Computed values

crystal	system	functional	remark	Franck-Condon photoionization energy for hole release from charge +2 [eV]
cubic In2O3	Mg-vacancy pair (Mg_In–Vac_In), at In sites with 6 O neighbors (average 2.18 Å) and 6 O neighbors (average 2.19 Å), spin moment 4 μB in the +2 charge state and 3 μB in the +1 charge state	HSE06	the same atoms are lower as another defect; the host also self-traps holes; such energies were too low in their lab check	1.50